CaY2S4 (Pnma): calculated and measured properties

Density: calculated: DFT (r2SCAN) 3.46 g/cm³; hybrid DFT (HSE06) 3.47 g/cm³; r2SCAN+rVV10 3.5 g/cm³; r2SCANh 3.46 g/cm³ | lab: 3.48 g/cm³ (Yb3S4 type, low-temperature modification, X-ray)